{"compound": "FrClO₄", "space_group": "P4₂/nmc, no. 137", "method": "DFT-r2SCAN", "mean electron effective mass [electron masses]": 0.51}
{"compound": "Pd₂PtZn₅", "space_group": "I4/mmm, no. 139", "method": "DFT-r2SCAN", "volume [Å³ per atom]": 14.0}
{"compound": "Mo2NiPt", "space_group": "Pmm2", "method": "DFT-r2SCAN", "site moments (Ni) [μB]": 0.25}
{"compound": "ordered Sr₂.₅Ca₂.₅Sb₃", "space_group": "Amm2, no. 38", "method": "r2SCAN+rVV10", "elastic constant (C44) [GPa]": 31.7, "elastic constant (C55) [GPa]": 19.8, "elastic constant (C66) [GPa]": 22.0}
{"compound": "ZrTi₂NiPd₃As₄", "space_group": "Pm, no. 6", "method": "DFT-r2SCAN", "mean Bader charge (Zr) [e]": 1.69, "mean Bader charge (Ti) [e]": 1.46, "mean Bader charge (Ni) [e]": -0.09, "mean Bader charge (Pd) [e]": -0.49, "mean Bader charge (As) [e]": -0.76}
{"compound": "V₈MoRu₂", "space_group": "C2/m, no. 12", "method": "DFT-r2SCAN", "interband ε2 (0.5 eV)": 90, "interband ε2 (0.75 eV)": 57, "interband ε2 (1 eV)": 47, "interband ε2 (1.25 eV)": 42, "interband ε2 (1.5 eV)": 35, "interband ε2 (2 eV)": 33}
{"compound": "LaYMo2Si2C", "space_group": "Cm", "method": "DFT-r2SCAN", "mean Bader basin volume (La) [Å³]": 20.9, "mean Bader basin volume (Y) [Å³]": 15.6, "mean Bader basin volume (Mo) [Å³]": 17.8, "mean Bader basin volume (Si) [Å³]": 21.7, "mean Bader basin volume (C) [Å³]": 14.5}
{"compound": "Sc₃S₄", "space_group": "C2/m, no. 12", "method": "DFT-r2SCAN", "mean Bader basin volume (Sc) [Å³]": 10.4, "mean Bader basin volume (S) [Å³]": 28.2}
{"compound": "RuIn₄", "space_group": "Im-3m, no. 229", "method": "DFT-r2SCAN", "mean Bader charge (Ru) [e]": -0.73, "mean Bader charge (In) [e]": 0.18}
{"compound": "Ti₆Sn₂ON", "space_group": "C2/m, no. 12", "method": "DFT-r2SCAN", "net magnetic moment [μB per atom]": 0.00}
{"compound": "Ti₈MnPd₃", "space_group": "P4/mmm, no. 123", "method": "DFT-r2SCAN", "nearest neighbours (Ti–Mn) [Å]": 2.66, "nearest neighbours (Ti–Pd) [Å]": 2.73}
{"compound": "Ca₃(SO₄)₃·2H₂O", "space_group": "C2, no. 5", "method": "DFT-r2SCAN", "formation energy [eV per atom]": -2.04}
{"compound": "HfRuSi", "space_group": "P-62m, no. 189", "method": "DFT-r2SCAN", "field gradient Vzz (Hf) [×10²¹ V/m²]": -6.66, "field gradient's asymmetry (Hf)": 0.28, "quadrupole coupling size (Hf) [MHz]": 542, "highest NQR line (Hf) [MHz]": 115, "field gradient Vzz (Ru) [×10²¹ V/m²]": 3.47, "field gradient's asymmetry (Ru)": 0.19}
{"compound": "K₂AgNbO₄", "space_group": "I-4, no. 82", "method": "r2SCAN + SOC", "valence spin splitting [meV]": 0.00, "conduction spin splitting [meV]": 0.00}
{"compound": "Ca₃SnCl₈", "space_group": "R-3m, no. 166", "method": "r2SCAN+rVV10", "electron density of states mass [m_e]": 3.2, "effective density of conduction states at 300 K [per cm³]": 1.4e+20, "distance to the next conduction band [eV]": 0.55, "hole mass [m_e]": 2.1, "hole density of states mass [m_e]": 7.6, "effective density of valence states at 300 K [per cm³]": 5.3e+20}
{"compound": "ordered Zr₀.₅Ti₀.₅N", "space_group": "I4₁/amd, no. 141", "method": "DFT-r2SCAN", "reflectance (450 nm) [%]": 33, "reflectance (550 nm) [%]": 64, "reflectance (633 nm) [%]": 86, "reflectance (650 nm) [%]": 88}